First-principles data

kesterite ZnAg$_2$GeS$_4$ (I$\bar{4}$) (at 300 K) was studied in r²SCAN, where its cutoff frequency for 50% of the phonon heat transport equals 34 1/cm and its cutoff frequency for 90% of the phonon heat transport equals 111 1/cm.
Within r²SCAN, Li2CuSb (F-43m) (at 300 K) is found to have a cutoff frequency for 50% of the phonon heat transport of 65 1/cm and a cutoff frequency for 90% of the phonon heat transport of 98 1/cm.
Within r²SCAN, tetragonal Zn$_3$P$_2$S$_8$ (P$\bar{4}$n2) (at 600 K) is found to have a cutoff frequency for 50% of the phonon heat transport of 39 1/cm and a cutoff frequency for 90% of the phonon heat transport of 69 1/cm.
Within r2SCAN+rVV10, BaGeAs2 (I-42d) (at 300 K) is found to have a cutoff frequency for 50% of the phonon heat transport of 36 1/cm and a cutoff frequency for 90% of the phonon heat transport of 123 1/cm.